Computed values

Task: estimate the r2SCAN+rVV10 result for TlAuSe2 (P4/mbm).
Answer: volume 26.6 Å³ per atom

Q: What does r²SCAN give for Ga2ZrTe4 (No. 164)?
A: The formation energy is -0.70 eV per atom.

Q: What does PBEsol+DMFT at 600 K, paramagnetic give for orthorhombic YMnO3 (No. 62) (double counting: following, kelvin: 600)?
A: The gap of the paramagnet by DMFT is 1.3 eV, the paramagnet's largest lasting local moment along one axis by DMFT is 3.9 μB and the largest instantaneous local moment along one axis by DMFT is 3.97 μB.
As measured, YMnO3 (hexagonal, P63cm) has an optical gap of 1.28 eV (single crystal, 298 K, absorption edge).

Task: estimate the r²SCAN result for TaFe3Sb2 (No. 115).
Answer: density 9.46 g/cm³, cohesive energy 4.45 eV/atom and states at Fermi level 0.521 per eV per atom

Q: What does r²SCAN give for YFe4Co (No. 187)?
A: The density is 7.00 g/cm³, the energy above competing phases is 30 meV/atom, the cohesive energy is 4.65 eV/atom and the states at Fermi level is 0.55 per eV per atom.

Task: estimate the r2SCAN+U result for VReO4 (I41md).
Answer: largest atomic moment 1.54 μB, magnetisation 0.73 T, size of the spin polarisation at Fermi level 100 % and lead of parallel spins over the best other order 16.7 meV per magnetic atom

Q: What does r²SCAN give for TiVSe4 (P2/m) (remark: the magnetic order is undecided)?
A: The largest atomic moment is 1.33 μB, the magnetisation is 0.11 T, the size of the spin polarisation at Fermi level is 62 % and the lead of parallel spins over the best other order is 3 meV per magnetic atom.

Q: What does PBE give for K3BiO4 (No. 2)?
A: The density is 4.04 g/cm³, the energy above competing phases is 14 meV/atom and the cohesive energy is 3.49 eV/atom.

Q: What does r2SCAN+U give for Mn2O5 (No. 65)?
A: The density is 3.99 g/cm³, the energy above competing phases is 455 meV/atom and the states at Fermi level is 0.39 per eV per atom.

Q: What does GW (G0W0 from r2SCAN) give for hexagonal KLiSO4?
A: The theoretical band gap is 9.14 eV.

Q: What does the learned potential PET-MAD, at its own relaxed structure and not DFT's give for KBa2CuThSe5 (No. 8)?
A: The volume in a learned potential, at its own relaxed structure is 30.52 Å³ per atom, the formation energy in a learned potential, at its own relaxed structures is -1.822 eV per atom and the energy above rivals in a learned potential, at its own relaxed structures is 93 meV per atom.

Task: estimate the r2SCAN+D4 result for (SBrF2)(BF4) (No. 62).
Answer: density 2.71 g/cm³ and energy above competing phases 34 meV/atom